Formula; Symmetry; Case; Method; Result
Ti2InC MAX phase (11-20); -; film thickness 4.7 Å; PBE; surface formation energy 2.12 J m-2
ordered Sr0.5Ca0.5CdBr4; -; atomically thin sheet; HSE06; calculated band gap 4.49 eV
Cu (111); -; film thickness 4.2 Å; PBE; N(E) within ~0.2 eV of E_F 0.348 states/eV per atom
Al3Ga3P2As3Sb; Cm; -; SCAN; CBM effective mass 0.20 mₑ